First-principles data

According to DFT (r2SCAN), P [C2/m] has a high-frequency dielectric constant ε_∞ (r2SCAN) of 4.64.

According to DFT (r2SCAN), InS2Sc [P63/mmc] has a high-frequency dielectric constant ε_∞ (r2SCAN) of 9.67.

At the DFT (r2SCAN) level, Ga2S6SiSn [Fdd2] shows a high-frequency dielectric constant ε_∞ (r2SCAN) of 5.93.